With r2SCAN+rVV10, we obtain for the (102) surface of (CO2)(SO2F2) [P-421m] a surface energy γ of 0.10 J/m².
With r2SCAN, we obtain for the (11-1) surface of TlCuMg23Cd7S32 [Cm] a surface energy γ of 0.61 J/m².
Calculations on the (0001) face of Ta9Sn2C6 [P-31m, No. 162] with r2SCAN yield a surface energy γ of 1.16 J/m².
With r2SCAN, we obtain for the (010) face of BaSi2O2N2 [P2_1/c, No. 14] a surface energy γ of 0.72 J/m².
Calculations on the (11-26) surface of GdCu5In [R-3m] with r2SCAN yield a surface energy γ of 1.42 J/m².
With r2SCAN, we obtain for the (10-1) surface of MoSb2S [P21/m] (remark: perhaps lowered by a distortion) a surface energy γ of 0.47 J/m².
Calculations on the (121) surface of MgB2O4 [I-4] with r2SCAN (remark: may be polar) yield a surface energy γ of 1.24 J/m².
With r2SCAN, we obtain for the (010) face of CaAlCrO4 [P-1, No. 2] a surface energy γ of 1.11 J/m².
Calculations on the (1-20) face of CsAlAs2Se5 [P1, No. 1] with r2SCAN yield a surface energy γ of 0.24 J/m².
Calculations on the (041) face of AcSnGe [Cmmm, No. 65] with r2SCAN yield a surface energy γ of 0.68 J/m².
Calculations on the (001) face of HfV2Ga4 [I4/mmm, No. 139] with r2SCAN yield a surface energy γ of 1.78 J/m².
With r2SCAN, we obtain for the (170) surface of NbW2B [Cmcm] a surface energy γ of 3.46 J/m².